According to r²SCAN, a (100)-oriented surface of ordered CuIn<sub>0.5</sub>Al<sub>0.5</sub>Te<sub>2</sub> [I-42m, #121] (15.2 Å film) has a calculated E<sub>gap</sub> of 0.63 eV.
At the HSE level, a thin (100)-oriented layer of Pd<sub>4</sub>Au<sub>4</sub>Bi (about 9 Å thick (on the ordered crystal's own axes)) shows a calculated E<sub>gap</sub> of 0.00 eV.
At the HSE06+D3(BJ) level, a sheet of ZrSnS2Se2 [Pmn21] (3 layers) shows a calculated E<sub>gap</sub> of 0.65 eV.
At the v2-sregTM level, a (10-10)-oriented surface of MgLaPd<sub>2</sub>Ge<sub>2</sub> [P-3m1, #164] (15.0 Å film) shows a calculated E<sub>gap</sub> of 0.00 eV.